crystal; symmetry; case; method; remark; result
(110) Mo surface; Im-3m; 20.1 Å thick film; DFT (PBE); -; D(E) averaged from about 0.2 eV below to about 0.2 eV above E_F 0.769 states/eV per atom
(010) ordered Hf0.5Zr0.5Si surface; P2_1/m; 7.6 Å thick film; RPBE; doubtful; D(E) averaged from about 0.2 eV below to about 0.2 eV above E_F 0.438 states/eV per atom
L12 TaIr3; Pm-3m; (111) surface, 9.1 Å film; DFT (PBE); -; D(E) averaged from about 0.2 eV below to about 0.2 eV above E_F 0.824 states/eV per atom
(100) NiIrTi2Si2 surface; Pmn2_1; 7.4 Å thick film; DFT (PBEsol); -; D(E) averaged from about 0.2 eV below to about 0.2 eV above E_F 0.838 states/eV per atom
RuHf; -; (110) thin film, approximately 11 Å thick, with Li on the outermost Hf sites; DFT (PBEsol); -; D(E) averaged from about 0.2 eV below to about 0.2 eV above E_F 0.739 states/eV per atom
V3B2; P4/mbm; (100) surface, 8.6 Å film; DFT (PBE); -; D(E) averaged from about 0.2 eV below to about 0.2 eV above E_F 0.704 states/eV per atom
FeCl2; R-3m; sheet, 3 layers; DFT (PBEsol); -; "D(E) averaged from about 0.2 eV below to about 0.2 eV above E_F 0.854 states/eV per atom; spin polarization near the Fermi level -100 %; maximum local spin moment 3.403 Bohr magnetons"
(010) NiSi surface; Pmmn; 14.6 Å thick film; DFT (LDA); -; D(E) averaged from about 0.2 eV below to about 0.2 eV above E_F 0.324 states/eV per atom
(001) FeB-type TiSi surface; -; 7.5 Å thick film; DFT (PBE); -; D(E) averaged from about 0.2 eV below to about 0.2 eV above E_F 1.067 states/eV per atom
MoWVSi6; Fmm2; -; DFT (PBE); -; D(E) averaged from about 0.2 eV below to about 0.2 eV above E_F 0.320 states/eV per atom
(001) NaCl-type HfC surface; -; 11.6 Å thick film; DFT (LDA); -; D(E) averaged from about 0.2 eV below to about 0.2 eV above E_F 0.151 states/eV per atom
NiPd; R-3m; -; DFT (r2SCAN); -; "D(E) averaged from about 0.2 eV below to about 0.2 eV above E_F 1.140 states/eV per atom; mean carrier speed at the Fermi energy 3.252 10⁵ m/s; spin polarization near the Fermi level -70.41 %; maximum local spin moment 0.965 Bohr magnetons"